Simulation summary

Task: estimate the r2SCAN ΔSCF result for an O atom (of a hydroxyl; neighbours In at 2.15 Å (which has 6 O), In at 2.20 Å (6 O), In at 2.29 Å (6 O); H at 0.978 Å; 0.98 Å from the defect) at interstitial H (charge -1; as a hydroxyl; nearest metals In at 2.6 Å, In at 2.7 Å, In at 2.7 Å, In at 2.7 Å and In at 2.9 Å) in amorphous form of In$_{2}$O$_{3}$ (remark: a learned potential made the glass; it may ionize in a larger cell; metals trap two of the electrons, and in HSE06 such forms are almost never as stable as charge +1; without the cell's charged background, about 0.2 eV higher per unit of positive charge).
Answer: core-level O 1s binding-energy shift (relative to its element's mean in the defect-free film) 1.87 eV

Task: estimate the HSE06 ΔSCF on r2SCAN geometries result for an O atom (neighbours Zn at 1.88 Å (which has 4 O), In at 2.03 Å (5 O), In at 2.16 Å (5 O); 3.18 Å from the defect) at an O vacancy with one H 3.4 Å away (charge -1; as H on metal; the missing O was bonded to 3 In and 1 Zn; the metals nearest to the vacant site are Zn at 1.6 Å, In at 1.9 Å, In at 1.9 Å, In at 2.8 Å and In at 3.4 Å) in amorphous InZnO_x (In/Zn = 1/1) (remark: not checked against measurements; a learned potential made the glass; it may ionize in a larger cell; metals trap two of the electrons, and in HSE06 such forms are almost never as stable as charge +1; without the cell's charged background, about 0.2 eV higher per unit of positive charge).
Answer: core-level O 1s binding-energy shift (relative to its element's mean in the defect-free film) -0.48 eV

Task: estimate the PBEsol ΔSCF on r2SCAN geometries result for the Zn-vacancy pair (Zn$_\text{Ga}$–V$_\text{O}$) in beta-gallium oxide (charge +1, on the O site with 3 Ga at 1.84 to 1.94 Å and the Ga site with 4 O at 1.84 to 1.87 Å, atom: O with 2 Ga at 1.82 to 1.90 Å and 1 Zn at 1.84 Å, 1.8 Å from the defect) (remark: such values missed their lab check).
Answer: core-level O 1s binding-energy shift (relative to the same site in the perfect crystal) -0.07 eV and core-level O 1s binding-energy shift (relative to the mean over O's sites in the perfect crystal) 0.04 eV